{"formula": "TiVO4", "sg": "P21/m", "xc": "HSE06", "calculated band gap [eV]": 2.74}
{"formula": "Nb₃WMo₂(001) surface", "sg": "Imma, #74", "case": "film thickness 13.6 Å", "xc": "SG4", "calculated band gap [eV]": 0.00}